{"formula": "Sc3InN4", "sg": "R-3m", "xc": "PBEsol", "softest optical mode frequency at q = 0 (negative if unstable) [cm⁻¹]": 109.4, "orientation-averaged phonon thermal conductivity at room temperature [W/m·K]": 11.67, "in-plane (⊥ c) lattice thermal conductivity at room temperature [W/m·K]": 14.19, "lattice thermal conductivity κ_L along c at room temperature [W/m·K]": 6.635, "directionally averaged lattice thermal conductivity at room temperature without isotope scattering [W/m·K]": 11.68}
{"formula": "CTaTi", "sg": "No. 156", "xc": "PBEsol", "softest optical mode frequency at q = 0 (negative if unstable) [cm⁻¹]": 169.1}
{"formula": "rhombohedral BaTiO3", "sg": "R3m", "case": "at 7.5 GPa", "xc": "PBEsol", "softest optical mode frequency at q = 0 (negative if unstable) [cm⁻¹]": 108.1}
{"formula": "ThCr2Si2-type As2BaPd2", "xc": "PBEsol", "softest optical mode frequency at q = 0 (negative if unstable) [cm⁻¹]": -25.64}